Na4ThMo4O16 (space group I41/a)
functional: DFT-HSE06
calculated energy gap: 5.42 eV

NdBiO2Br2 (space group P4mm)
functional: r2SCAN+D4
bulk modulus: 41 GPa

Y₃Cu₁₁ (space group No. 71), (100) surface
functional: DFT-r2SCAN
E_surf: 1.43 J/m²

TiPd7Pb2 (space group I4/mmm), (001) surface
functional: DFT-r2SCAN
E_surf: 0.65 J/m²